r2SCAN+rVV10 predicts that SnCrCuTe4 (space group Imma, no. 74) has a density of states at the Fermi level of 0.22 per eV per atom. r2SCAN+rVV10 predicts that AgMgBaSb2 (space group I-4m2, no. 119) has a density of states at the Fermi level of 0.38 per eV per atom. r2SCAN predicts that AlAuSr (space group P-6m2, no. 187) has a density of states at the Fermi level of 0.58 per eV per atom. r2SCAN predicts that Al4NiBa (space group Pmma, no. 51) has a density of states at the Fermi level of 0.30 per eV per atom.